Calculated properties

When the (11$\bar{2}$3) facet of La$_{2}$In [P$\bar{6}$m2] is calculated with r2SCAN, the work function is 3.02 eV. We ran HSEsol on HgZn$_{16}$Be$_{15}$Te$_{32}$ [I$\bar{4}$m2] and found that its volume is 25.2 Å³/atom.